Computed values

At the HSE06 level, Ca₂LaInTe₄ (space group I4/mmm) shows a theoretical band gap of 0.29 eV.

At the r²SCAN level, MgNiF₆ (space group R3̄) shows a bulk modulus of 45 GPa.

At the r2SCAN+U with independent particles and r2SCAN+U's gap, where absorption reaches 1 per μm level, Ba₂CuO₃ (space group Cmcm) (remark: by direct transitions alone, 0.09 eV above the indirect gap) shows a photon energy at which absorption reaches 1 per μm of 0.91 eV.

At the r2SCAN+rVV10 level, RbPd₂S₃ (space group R3̄m) shows a theoretical band gap of 1.14 eV.